Simulation summary

compound	system	method	remark	log10[uptake rate on Ru(0001) / uptake rate on SiO₂] at 150 °C	log10[uptake rate on Ru(0001) / uptake rate on SiO₂] at 250 °C
clean Ru(0001) vs. amorphous SiO₂ with 4.1 OH/nm²	initial uptake of bis(acetylacetonato)dicarbonylruthenium after the inhibitor (dimethylamino)trimethylsilane (100 Pa; a layer with a one-molecule gap in each cell wherever it stays), precursor at 10 Pa	transition-state theory on r²SCAN+rVV10 (no better than guessing on published processes)	this method missed its lab check on sticking probabilities; first steps on ideal surfaces, not a film's selectivity; one patch of a glass that a learned potential made; the slab has a lower form; this approach missed its lab check on selectivity; uptake on Ru(0001) may be too high; uptake on SiO2 is rough	17.7	15.8